First-principles data

At the PBEsol level, a molybdenum substitutional on rhenium (Mo_Re) in lithium iridium rhenium oxide (Li2IrReO6) (R3) (1 out of 4) (remark: doubtful) shows a substitutional energy of -1.38 eV.